DFT results

The nitrogen-vacancy pair (NO–VAl) in sapphire (Al$_{2}$O$_{3}$) (C1 geometry, q = +4) was studied in RPBE at r²SCAN's lattice, where its shortest N–O bond length at the defect equals 1.212 Å.
Within r²SCAN+rVV10, an N atom (bonded to O, and to 3 Ru of the surface) of intact adsorbed NO on pristine ruthenium (0001) substrate (surface coverage 0.99 nm⁻²) is found to have an interatomic distance between bonded N and O atoms of 1.22 Å, a distance from N to the nearest surface Ru atom of 2.02 Å, a largest N(adsorbate)–Ru(surface) bond distance of 2.03 Å and a Δz above the uppermost heavy atom of the adsorbate-free surface of 1.3 Å.